Q: What does SOGGA give for monoclinic InBiSb2Ga2Te9 (space group Cm) (remark: doubtful: it includes the strain energy of another functional's geometry)?
A: The energy of formation is -0.14 eV per atom.

Q: What does PET-OMat-S (machine-learned potential) give for tetragonal Cs3Au2Br (space group P4/mmm)?
A: The energy of formation is -0.85 eV per atom.

Task: estimate the r²SCAN+rVV10 result for monoclinic Hf6C3O2 (space group C2/m) (remark: doubtful: it includes the strain energy of another functional's geometry).
Answer: energy of formation -1.70 eV per atom

Task: estimate the PET-OMat-S (machine-learned potential) result for Hf2TeSe (space group Pc).
Answer: energy of formation -0.82 eV per atom